Simulation summary

[GGA-PBEsol] Mo₈P₅ (Pm), As replacing P (site 3 of 5), 1 in 10: average DOS within approximately ±0.4 eV of the Fermi level = 0.578 states/eV per atom
[HSE] TiMoCN (P3), neutral N vacancy, 36-atom cell: average DOS within approximately ±0.4 eV of the Fermi level = 0.281 states/eV per atom
[r²SCAN] CaCu₂Zn₉ (P6/mmm), In replacing Zn (8-fold site), 1 in 27: average DOS within approximately ±0.4 eV of the Fermi level = 0.232 states/eV per atom
[SG4] Zr2PdGe2 (C2/m): average DOS within approximately ±0.4 eV of the Fermi level = 0.493 states/eV per atom
[r²SCAN] ZrNiCuAl (P3̄m1), Ga replacing Al (next to 6 Ni), 1 in 8: average DOS within approximately ±0.4 eV of the Fermi level = 0.493 states/eV per atom
[r2SCAN+rVV10] TiV₅Pt₂ (P4̄m2): average DOS within approximately ±0.4 eV of the Fermi level = 1.020 states/eV per atom, enthalpy of mixing ΔH_mix from the Pm3̄n end members Ti₃Pt and V₃Pt = -9.727 meV atom⁻¹
[GGA-PBEsol] ScCu₅ (F4̄3m), Ti replacing Sc, 1 in 4: average DOS within approximately ±0.4 eV of the Fermi level = 0.529 states/eV per atom
[optB88-vdW] RuNi₂Al₃ (P3̄m1): average DOS within approximately ±0.4 eV of the Fermi level = 0.511 states/eV per atom